First-principles data

crystal & system & theory & remark & X-ray absorption onset E$_{onset}$ at the O K edge (0.25 Mb criterion) [eV] & O K-edge XAS centroid (528–548 eV) [eV] & O K-edge XAS peak position (1st of 2 peaks) [eV] & O K-edge XAS peak position (peak 2 of 2) [eV] \\
\hline
amorphous InGaZnO4 of low density (5.53 g/cm³) & O atom (neighbours Ga at 1.82 Å (which has 4 O), Zn at 1.98 Å (5 O), In at 2.14 Å (4 O); 2.4 Å from the defect) at an O vacancy (charge 0; the missing O was bonded to 1 In and 2 Ga; nearest metals Ga at 1.6 Å, In at 1.7 Å, Ga at 2.5 Å, Zn at 3.0 Å and Ga at 3.5 Å), 1 eV broadening, energy scale calibrated to ZnO's measured peak & r2SCAN with half a core hole & such values missed their lab check; a learned potential made the glass & 531.75 & 538.50 & 535.2 & 538.0 \\